DFT results

A Br atom (bonded to 3 Cu of the surface) of reacted BBr3 (split into BBr2 (on Cu) and Br (on Cu)) on bare Cu(111) (coverage 1.14 per nm²) was studied in r2SCAN on r2SCAN+rVV10 geometries (remark: other products may be lower), where its Bader effective charge of bromine in the ground state equals -0.45 e, its net Bader charge of the core-ionized bromine atom, core-hole charge included equals 0.03 e and its gain in QTAIM electron population of the adsorbate due to the core hole (exaggerates the charge transfer) equals 0.60.